| compound | system | method | remark | log₁₀(k_−1/s⁻¹), reverse step, per site with θ = 1 for each reacting adsorbate, T = 300 °C |
|---|---|---|---|---|
| the reaction Rh(cod)(Cp)* + O* → Rh(cyclo[CCH2CH2CHCHCH2CH2CH])(Cp)* + OH* on Rh(100) | cod: 1,5-cyclooctadiene | harmonic transition-state theory on r2SCAN+rVV10//rev-vdW-DF2 | the same calculation in rev-vdW-DF2 missed its lab check on barriers; an adsorbate's ring lies on the surface, and has nearly left its metal | -20.9 |
| reaction SiH₂I₂* → SiHI₂* + H* on Si-terminated tetragonal WSi₂(112) precovered with 6.4 CH per nm² | surface cell area 1.24 nm² | harmonic transition-state theory on RPBE//rev-vdW-DF2 | the surface itself rearranges; the layer rearranges into a higher form than its reference, and a lower one may exist; the saddle is mainly another motion than the bond's breaking | -0.5 |